DFT results

| compound | symmetry | case | theory | remark | result | lab value |
|---|---|---|---|---|---|---|
| Sr2YLuAg2Se6 | Cm | - | r²SCAN | doubtful | ε∞ (isotropic average) 6.750; directionally averaged long-wavelength refractive index 2.598 | - |
| MgCdSi2P4 | I-4 | - | GGA-PBEsol | - | ε∞ (isotropic average) 9.947; directionally averaged long-wavelength refractive index 3.154 | - |
| ZrTiGe₂O₈ | No. 71 | - | HLE16 | - | ε∞ (isotropic average) 5.107; directionally averaged long-wavelength refractive index 2.260 | - |
| CsKAuSb | P21/m | at 2 GPa | r²SCAN+D4 | doubtful | ε∞ (isotropic average) 6.991; directionally averaged long-wavelength refractive index 2.644 | - |
| chalcopyrite ZnSiN₂ | - | biaxially strained by +1% in the (110) plane | GAM | - | ε∞ (isotropic average) 4.880; directionally averaged long-wavelength refractive index 2.209 | ZnSiN2 (Pna21): refractive index = 2.179 (film, at 676.4 nm, in the basal plane, TE min guided mode, assumed to be n_x) |
| NaLuBi₂O₆ | No. 146 | - | r²SCAN | doubtful | ε∞ (isotropic average) 5.972; directionally averaged long-wavelength refractive index 2.444 | - |
| CsKAuP | No. 11 | 1 GPa | GGA-PBEsol | doubtful | ε∞ (isotropic average) 7.608; directionally averaged long-wavelength refractive index 2.758 | - |
| Sc₂Si₂O₇ | No. 14 | - | r²SCAN+D3(BJ) | - | ε∞ (isotropic average) 3.368; directionally averaged long-wavelength refractive index 1.835 | Sc2Si2O7 (C2/m): refractive index = 1.754 (at 589 nm, least principal value) |
| Sr₂Hf₃S₈ | No. 12 | - | r²SCAN | - | ε∞ (isotropic average) 5.628; directionally averaged long-wavelength refractive index 2.372 | - |
| cubic KTaO₃ | - | +1.2% [001] uniaxial strain | DFT-LDA | - | ε∞ (isotropic average) 5.522; directionally averaged long-wavelength refractive index 2.350; birefringence (ne − no) 0.010 | unstrained KTaO3 (Pm-3m): electronic permittivity = 4.592; unstrained KTaO3 (cubic, Pm-3m): refractive index = 2.24 (single crystal, at 623 nm) |
| Tl2BaSn2Te4 | C2/m | +3% uniaxial strain along [010], other dimensions held | GGA-PBEsol | doubtful | ε∞ (isotropic average) 16.93; directionally averaged long-wavelength refractive index 4.115 | - |
| LiGaS2 | I-42d | - | EV93 | - | ε∞ (isotropic average) 4.455; directionally averaged long-wavelength refractive index 2.111; birefringence (ne − no) 0.061 | - |
| FrCsPb₂F₆ | No. 225 | - | GGA-PBEsol | - | ε∞ (isotropic average) 3.139; directionally averaged long-wavelength refractive index 1.772; birefringence (ne − no) 0.000 | - |
| Ba₂SrO₃ | No. 71 | +1.5% [010] uniaxial strain | r²SCAN+D3(BJ)-ATM | - | ε∞ (isotropic average) 3.786; directionally averaged long-wavelength refractive index 1.946 | - |
| Al₃B₂As₅ | No. 44 | - | GGA-PBEsol | doubtful | ε∞ (isotropic average) 11.13; directionally averaged long-wavelength refractive index 3.336 | - |
| Ba₄AsBr₅ | No. 71 | - | GGA-PBEsol | - | ε∞ (isotropic average) 4.240; directionally averaged long-wavelength refractive index 2.059 | - |
| AlGaSi2O6 | P31m | - | GGA-PBEsol | - | ε∞ (isotropic average) 3.332; directionally averaged long-wavelength refractive index 1.825; birefringence (ne − no) 0.025 | - |
| BaSiCl₆ | No. 225 | - | r²SCAN | - | ε∞ (isotropic average) 2.442; directionally averaged long-wavelength refractive index 1.563; birefringence (ne − no) 0.000 | - |
| HgBi₂F₈ | No. 12 | - | r²SCAN | - | ε∞ (isotropic average) 3.108; directionally averaged long-wavelength refractive index 1.763 | - |
| CdAlSbS | No. 160 | - | AK13 | - | ε∞ (isotropic average) 6.670; directionally averaged long-wavelength refractive index 2.583 | - |
| Ca₆HfSe₅S₃ | No. 42 | - | GGA-PBEsol | - | ε∞ (isotropic average) 5.732; directionally averaged long-wavelength refractive index 2.394 | - |
| K₂S₂O₅ | No. 11 | - | r²SCAN | - | ε∞ (isotropic average) 2.393; directionally averaged long-wavelength refractive index 1.547 | - |
| Na₂PbHgCl₆ | No. 146 | +1.5% [11̄00] uniaxial strain | DFT-LDA | - | ε∞ (isotropic average) 3.926; directionally averaged long-wavelength refractive index 1.981 | - |
| InHfF₅ | No. 44 | - | GGA-PBEsol | - | ε∞ (isotropic average) 2.491; directionally averaged long-wavelength refractive index 1.578 | - |